crystal & space group & functional & remark & E$_{f}$ [eV per atom] \\
\hline
RuIrCu3Al5 & Cm & BEEF-vdW & doubtful: it includes the strain energy of another functional's geometry & -0.40 \\
intermetallic TiMoNiAl$_{5}$ & Pmm2 & r2SCAN & - & -0.38 \\
intermetallic RuMo$_{5}$Cu$_{2}$ & P-6m2 & HSE06 & doubtful: it includes the strain energy of another functional's geometry & 0.51 \\
Hf$_{4}$Nb$_{3}$C$_{6}$ (hafnium niobium carbide) & R-3m & r2SCAN & - & -0.58 \\